Computed values

Sc3Hf2Si3 [P63/mcm] was studied in r2SCAN, where its calculated E_gap equals 0.00 eV.

Experimentally, CsCuCl3 (perovskite) has an optical gap of 2.2 eV (film, direct, UV-Vis Tauc plot). CsCuCl3 [P4/m] was studied in r2SCAN+rVV10, where its calculated E_gap equals 1.27 eV.

CsSnI3 [Pnma] was studied in DD-r2SCANH with spin-orbit coupling, where its calculated E_gap equals 1.07 eV.

Within r2SCAN, TiPdGe [Pnma] is found to have a calculated E_gap of 0.00 eV.